Within r²SCAN molecular dynamics, the Mo PKA in molybdenum disulphide (2H polytype, bonded to 6 S, 150-atom cell at 0 K, at r2SCAN+rVV10's lattice, kicked along [1 -0.71 -0.29 -0.73], 24° from pointing at a bonded neighbour, on a line that passes 1.0 Å from the S atom 2.2 Å ahead) (remark: not checked against measurements; from the kinematics of one head-on collision with a free atom) is found to have an E_min of H ions to transfer Ed (any surviving defect) of 479 eV, an E_min of He ions to transfer Ed (any surviving defect) of 128 eV, an E_min of B ions to transfer Ed (any surviving defect) of 54.1 eV, an E_min of F ions to transfer Ed (any surviving defect) of 35.7 eV, an E_min of Ar ions to transfer Ed (any surviving defect) of 23.7 eV and an E_min of As ions to transfer Ed (any surviving defect) of 20.0 eV. Within r²SCAN molecular dynamics, a recoiling Sb atom in AlSb (space group F-43m) (bonded to 4 Al, 144-atom cell at 0 K, kicked along [0.17 -1 0.01], 48° from pointing at a bonded neighbour, on a line that passes 1.8 Å from the Al atom 4.8 Å ahead) (remark: not checked against measurements; from the kinematics of one head-on collision with a free atom) is found to have an E_min of H ions to transfer Ed (any surviving defect) of 421 eV, an E_min of He ions to transfer Ed (any surviving defect) of 111 eV, an E_min of B ions to transfer Ed (any surviving defect) of 45.7 eV, an E_min of F ions to transfer Ed (any surviving defect) of 29.3 eV, an E_min of Ar ions to transfer Ed (any surviving defect) of 18.4 eV and an E_min of As ions to transfer Ed (any surviving defect) of 14.5 eV. Within r²SCAN molecular dynamics, the O PKA in IGZO (layered, Ga/Zn-ordered structure, axes b < a < c, bonded to 1 Ga and 3 In, 182-atom cell at 0 K, kicked about 3° off [100], 62° from pointing at a bonded neighbour, on a line that passes 0.9 Å from the In atom 3.9 Å ahead) (remark: this method missed its lab check in oxides; may be off, as a trajectory didn't conserve energy well; may depend on the k-points and the cell's size; from the kinematics of one head-on collision with a free atom) is found to have an E_min of H ions to transfer Ed (any surviving defect) of 61.4 eV, an E_min of He ions to transfer Ed (any surviving defect) of 21.4 eV, an E_min of B ions to transfer Ed (any surviving defect) of 14.2 eV, an E_min of F ions to transfer Ed (any surviving defect) of 13.8 eV, an E_min of Ar ions to transfer Ed (any surviving defect) of 16.8 eV and an E_min of As ions to transfer Ed (any surviving defect) of 23.6 eV. Within r²SCAN molecular dynamics, the N PKA in boron nitride (hexagonal BN structure, bonded to 3 B, 192-atom cell at 0 K, at r2SCAN+rVV10's lattice, kicked along [0.16 -1 0.84 0.47], 60° from pointing at a bonded neighbour, on a line that passes 1.0 Å from the N atom 4.2 Å ahead) (remark: not checked against measurements; from the kinematics of one head-on collision with a free atom) is found to have an E_min of H ions to transfer Ed (any surviving defect) of 94.6 eV, an E_min of He ions to transfer Ed (any surviving defect) of 34.3 eV, an E_min of B ions to transfer Ed (any surviving defect) of 24.1 eV, an E_min of F ions to transfer Ed (any surviving defect) of 24.3 eV, an E_min of Ar ions to transfer Ed (any surviving defect) of 30.8 eV and an E_min of As ions to transfer Ed (any surviving defect) of 44.6 eV.